First-principles data

According to DFT-r2SCAN, Ca$_{2}$Ni$_{3}$O$_{8}$ (space group C2/m, #12) has a volume per atom of 11.0 Å^3/atom.

According to HISS, a neutral iridium vacancy defect in HfIr$_{3}$B$_{4}$ (space group P$\bar{3}$, #147) (48-atom cell) has a DOS near E$_{F}$ (about ±0.4 eV) of 0.155 states/eV per atom.

At the rVV10 level, an atomically thin sheet of ZrBrCl (space group R3m, #160) (2 layers) shows a CBM effective mass of 0.85 m₀.

According to DFT-r2SCAN, a neutral native nitrogen interstitial in Ti$_{3}$TaAl$_{2}$N$_{2}$ (space group P3m1, #156) (32-atom cell) has a maximum atomic displacement in the host lattice of 0.157 Å.

According to DFT-r2SCAN, the (001) facet of Ru$_{5}$AuGa$_{6}$ (space group Immm, #71) (19.1 Å film) has a γ$_{surf}$ of 1.86 J m-2.

According to SevenNet-l3i5 (machine-learned potential), ZrCoPt$_{2}$ (space group I4/mmm, #139) (remark: without LO-TO splitting) has a top zone-centre optical mode of 223 cm^-1.

According to PBEsol+D3(BJ), the (100) facet of In$_{2}$AlAsSb$_{2}$ (space group I$\bar{4}$m2, #119) (4.4 Å film) has a valence band maximum below the vacuum level of 4.79 eV.

At the PBEsol+DMFT level, cadmium incorporated on the chromium sublattice in AgCrTiS$_{4}$ (space group P2/m, #10) (1 in 4) shows a largest local d moment surviving at long times in the paramagnet of 3.081 μ_B and a max. instantaneous d moment of 3.313 μ_B.

According to DFT-PBEsol, a neutral P vacancy in Rb2AsP2 (space group Fmmm) (30-atom cell) (remark: doubtful) has a computed max. energy gap near E$_{F}$ of 0.377 eV.

At the DFT-HSE06 level, Pd substituting for Ni (site 3 of 3) in LaY2Ni9 (space group C2/m) (1 in 27) shows a substitution energy of -0.77 eV.

According to DFT-r2SCAN, palladium incorporated on the magnesium sublattice (3-fold site) in low-pressure Mg$_{3}$BN$_{3}$ (1 in 24) has a total spin moment per cell of 2 μ_B and a maximum atom-resolved spin moment of 0.871 μ_B.

At the DFT (LDA) level, the (11-20) surface of PdAg5Sn2 (space group P3m1) (6.1 Å film) shows a computed energy band gap of 0.00 eV.

According to DFT-HSE06, a thin (001)-oriented layer of Nb$_{2}$Cu (about 9 Å thick, with V for the outermost Nb) has a DOS near E$_{F}$ (about ±0.2 eV) of 0.460 states/eV per atom, a degree of spin polarisation around E$_{F}$ of -20.60 % and a maximum atom-resolved spin moment of 2.324 μ_B.

At the DFT-r2SCAN level, the (001) facet of LaPb (space group I4$_{1}$/amd, #141) (5.5 Å film) shows a work function φ of 2.66 eV.

According to DFT (LDA), the (100) surface of Ba6CaMg (space group I4/mmm) (15.9 Å film) has a DOS near E$_{F}$ (about ±0.2 eV) of 1.152 states/eV per atom.

At the DFT-HSE06 level, a thin (001)-oriented layer of Ca$_{3}$Mg$_{2}$In$_{2}$ (about 10 Å thick (on the ordered crystal's own axes), with Ba for the outermost Ca) shows a DOS near E$_{F}$ (about ±0.2 eV) of 0.539 states/eV per atom.

According to DFT-PBEsol, the (10$\bar{1}$1) facet of LaC$_{8}$ (space group P6/mmm, #191) (6.3 Å film) has a work function φ of 2.07 eV.

At the MACE-MPA-0 (machine-learned potential) level, molybdenum incorporated on the tantalum sublattice (site 3 of 4) in TaW (space group P$\bar{1}$, #2) (1 in 16) shows a substitution energy of -0.41 eV.

At the HISS level, the (110) facet of FePt$_{4}$Pd (space group P4/mmm, #123) (5.8 Å film) (remark: doubtful: it includes the strain energy of another functional's geometry) shows a γ$_{surf}$ of 1.99 J m-2.

At the DFT (LDA) level, a neutral calcium-on-strontium antisite defect in SrCa$_{2}$Ir (space group Cmcm, #63) (24-atom cell, from the pure elements) (remark: doubtful: it includes the strain energy of another functional's geometry) shows a ΔE$_{f}$ of 0.08 eV.

At the HSE12 level, the (001) facet of Sn$_{2}$HgBi$_{2}$ (space group P$\bar{1}$, #2) (5.7 Å film) (remark: doubtful: it includes the strain energy of another functional's geometry) shows a γ$_{surf}$ of 0.55 J m-2.

According to DFT-HSE06, Ca$_{2}$Ir$_{2}$Al$_{3}$ (space group C2/m, #12) (remark: doubtful: it includes the strain energy of another functional's geometry) has a ΔE$_{f}$ of -0.77 eV atom⁻¹.

At the HSE03 level, the (10$\bar{1}$0) facet of Ba$_{2}$Al (space group P$\bar{6}$2m, #189) (22.7 Å film) shows a DOS near E$_{F}$ (about ±0.2 eV) of 0.982 states/eV per atom.

According to HSE12s+SOC, the (110) facet of Li$_{2}$CaGe (space group Fm$\bar{3}$m, #225) (9.3 Å film) (remark: doubtful: it includes the strain energy of another functional's geometry) has a γ$_{surf}$ of 0.70 J m-2.